1. GaZrSe (P4/nmm): r2SCAN+rVV10 ΔEf -1.11 eV atom⁻¹
2. 10^20.6 cm⁻³ Ta-doped WS2 from growth at 1100 °C and anion share 0.6: VASP (PBEsol with hybrid band edges) log10 hole carrier concentration (cm-3) 20.60, acceptor ionisation energy 0.203 eV, chemical-potential supersaturation 0.0213 eV
3. H on Si(111) at +1% strain: DFT (PBEsol) energy change upon grafting 0.000 eV per site
4. crystal of BP with beryllium doping of 10^19.2 per cm³, thermally annealed at 925 °C following 1100 °C growth at anion share 0.2 under hydrogen at 10^−2 bar: VASP (PBEsol) log10 hole carrier concentration (cm-3) 19.20, acceptor ionisation energy 0.0710 eV, base-10 logarithm of the equilibrium solubility in cm⁻³ 19.73, chemical-potential supersaturation -0.245 eV
5. LiScO2 (R-3m): DFT (r2SCAN) net spin moment 0.00 μB/atom
6. C defect in Al32Ga14B2N48 (−2% strain): VASP (PBEsol, Makov-Payne) energy depth of the (+/−) defect level 0.330 eV, optical ionisation energy 1.65 eV
7. NbC on eleven AlN monolayers on GaN at a strain of −0.5%, with In located in channel plane 4: our DFT code (PBE) (remark: planes in order from the GaN) sheet carrier density ns 19.4 10¹²/cm², average potential barrier height 2.02 eV, minimum intralayer buckling δ_min of the nitride planes 0.58 Å, depth of the two-dimensional electron system (2DES) 7.99 Å, energy splitting between quantized subbands 1.03 eV
8. HO–Si(O)–CH2–Si–NH2 dimer on a +1% strained surface: VASP (PBE, half hole) N(1s) core-electron binding energy shift -0.50 eV, Si 2p binding energy shift of the right atom 0.76 eV
9. Rh2CuGa (Fm-3m): DFT (r2SCAN) mean atomic volume 13.1 Å3/atom
10. Rb2BaHgF6 (P21), element: F, temperature: 800, vacancies: 0: PET-MAD, by classical dynamics base-10 logarithm of the tracer self-diffusion coefficient of fluorine (or an upper bound on it) in the perfect lattice at 800 K, from molecular dynamics with a universal machine-learning potential -5.25 cm²/s, decimal logarithm of the perfect-crystal fluorine-ion conductivity at 800 K (universal-potential molecular dynamics, estimate or upper limit) -0.23 S/cm, F diffusion activation energy Ea (defect-free crystal, universal MLIP MD) 0.46 eV
11. ZrFe2Si2 (I4/mmm): DFT (r2SCAN) ΔEf -0.56 eV atom⁻¹
12. GaAs-based alloy (AlAs fraction: 32%, dopant: Be, doping level: 10^18.85/cm³, growth temp.: 600 °C, anion share: 0.5): VASP (PBEsol) (remark: in holes, at the solubility limit) log10 of the doping limit per cubic centimeter 20.14
13. NaBaSb (P-62m), H_i defect: the study of a defect (r2SCAN, against HSE06's band edges) defect formation energy (DFE) with EF at the center of the band gap, under defect-favoring growth conditions 1.25 eV
14. TmRuSi (P4/nmm): DFT (r2SCAN) (remark: 4f moments left out) net spin moment 0.00 μB/atom
15. K2NaP (P63/mmc): hybrid DFT (HSE06) computed smallest valence-to-conduction band separation at the same k-point 1.04 eV
16. LuO(OH) (P21/m): hybrid DFT (HSE06) computed E_gap 5.59 eV